Computed values

| Crystal | Case | Method | Remark | Total energy relative to the ferroelectric orthorhombic phase (Pca21) [meV per formula unit] |
|---|---|---|---|---|
| ZrO2 with the monoclinic P21/c structure, Gd acceptors on 6.25% of the cation sublattice, O-site vacancies (1.56%) providing charge compensation | relaxed lattice parameters and positions (zero stress), one Zr30Gd2O63 SQS, no configurational averaging | r²SCAN+rVV10 | not checked against measurements | -22.0 |
| Ba:ZrO2 in the antipolar Pbca phase, 3.12 cation% Ba, with compensating V_O on 1.56% of O sites | relaxed lattice parameters and positions (zero stress), one Zr31BaO63 SQS, no configurational averaging | HSE06 on r²SCAN+rVV10 geometries | not checked against measurements | -9.1 |
| antipolar orthorhombic (Pbca) HfO2 with Er on 6.25% of the cation sites and compensating vacancies on 1.56% of the O sites | stress-free, one quasi-random Hf30Er2O63 cell | r2SCAN | not checked against measurements | -12.5 |
| non-polar orthorhombic (Pbcn) HfO2 | stress-free | RPA@r²SCAN on r²SCAN+rVV10 geometries | not checked against measurements | 63.9 |